First-principles data

tetragonal (P42/nmc) HfO2 with Zr on 50% of the cation sites, stress-free, one quasi-random Hf16Zr16O64 cell
functional: r2SCAN
remark: not checked against measurements
mean optical permittivity: 4.91

tetragonal P42/nmc phase of Hf0.5Zr0.5O2 with La (6.25% of cation sites) and Ce (3.12% of cation sites), charge-balanced by vacancies on 1.56% of the O sublattice, zero external stress, random alloy modelled by one Zr15Hf14La2CeO63 SQS
functional: r²SCAN+rVV10
remark: not checked against measurements
mean optical permittivity: 4.99

P42/nmc tetragonal Hf0.5Zr0.5O2 containing 3.12% gadolinium and 3.12% tantalum on the metal sites, zero external stress, random alloy modelled by one Hf15Zr15GdTaO64 SQS
functional: LDA
remark: not checked against measurements; the cell is held, and may deform if free
mean optical permittivity: 5.41

polar orthorhombic (Pca21) HfO2 with Ba on 9.38% of the cation sites and compensating vacancies on 4.69% of the O sites, zero external stress, random alloy modelled by one Hf29Ba3O61 SQS
functional: r2SCAN
remark: not checked against measurements; a more distorted form of the stress-free polar phase is lower
mean optical permittivity: 4.63

Mg-doped tetragonal (P42/nmc) ZrO2 with Mg on 3.12% of cation sites and compensating vacancies on 1.56% of O sites, epitaxial constraint: polar phase (001), biaxial strain -3%, orientation of lowest energy for this phase, 1 SQS, Zr31MgO63
functional: r²SCAN+rVV10
remark: not checked against measurements
mean optical permittivity: 5.03

Ba-doped tetragonal (P42/nmc) Hf0.5Zr0.5O2 with Ba on 3.12% of cation sites and compensating vacancies on 1.56% of O sites, epitaxial constraint: polar phase (111), biaxial strain -3%, orientation of lowest energy for this phase, 1 SQS, Zr16Hf15BaO63
functional: r2SCAN
remark: not checked against measurements; the tetragonal cell is distorted, and is tetragonal only on average
mean optical permittivity: 4.71

Lu-doped tetragonal (P42/nmc) Hf0.5Zr0.5O2 with Lu on 6.25% of cation sites and compensating vacancies on 1.56% of O sites, epitaxial constraint: polar phase (111), biaxial strain 0%, orientation of lowest energy for this phase, 1 SQS, Hf15Zr15Lu2O63
functional: LDA
remark: not checked against measurements
mean optical permittivity: 5.34

monoclinic (P21/c) ZrO2 with Co on 3.12% of the cation sites and compensating vacancies on 1.56% of the O sites, stress-free, one quasi-random Zr31CoO63 cell
functional: HSE06
remark: not checked against measurements
mean optical permittivity: 4.48

monoclinic (P21/c) Hf0.5Zr0.5O2 with Al on 12.5% of the cation sites and F on 6.25% of the anion sites, stress-free, one quasi-random Hf14Zr14Al4O60F4 cell
functional: LDA
remark: not checked against measurements
mean optical permittivity: 4.80

polar orthorhombic (Pca21) Hf0.5Zr0.5O2 with Sc on 6.25% of the cation sites and W on 3.12% of the cation sites, stress-free, one quasi-random Zr15Hf14Sc2WO64 cell
functional: LDA
remark: not checked against measurements
mean optical permittivity: 5.42

polar orthorhombic (Pca21) HfO2 with Ca on 6.25% of the cation sites and compensating vacancies on 3.12% of the O sites, zero external stress, random alloy modelled by one Hf30Ca2O62 SQS
functional: r²SCAN+rVV10
remark: not checked against measurements
mean optical permittivity: 4.61

monoclinic (P21/c) ZrO2 with Y on 3.12% of the cation sites and Ta on 3.12% of the cation sites, stress-free, one quasi-random Zr30YTaO64 cell
functional: PBEsol
remark: not checked against measurements
mean optical permittivity: 5.30

P42/nmc tetragonal Hf0.5Zr0.5O2 containing 6.25% calcium and 6.25% tungsten on the metal sites, zero external stress, random alloy modelled by one Hf14Zr14Ca2W2O64 SQS
functional: PBEsol
remark: not checked against measurements; the tetragonal cell is distorted, and is tetragonal only on average
mean optical permittivity: 5.36

tetragonal P42/nmc phase of HfO2 with Y (12.5% of cation sites) and Ce (6.25% of cation sites), charge-balanced by vacancies on 3.12% of the O sublattice, zero external stress, random alloy modelled by one Hf26Y4Ce2O62 SQS
functional: HSE06
remark: not checked against measurements; the tetragonal cell is distorted, and is tetragonal only on average
mean optical permittivity: 4.39

tetragonal polymorph of ZrO2 (P42/nmc) with silicon replacing 6.25% of the host cations, epitaxial constraint: polar phase (001), biaxial strain +2%, orientation of lowest energy for this phase, 1 SQS, Zr30Si2O64
functional: LDA
remark: not checked against measurements; the tetragonal cell is distorted, and is tetragonal only on average
mean optical permittivity: 5.28

tetragonal polymorph of HfO2 (P42/nmc) with tin replacing 6.25% of the host cations, epitaxial constraint: polar phase (111), biaxial strain 0%, orientation of lowest energy for this phase, 1 SQS, Hf30Sn2O64
functional: r²SCAN+rVV10
remark: not checked against measurements; the tetragonal cell is distorted, and is tetragonal only on average
mean optical permittivity: 4.71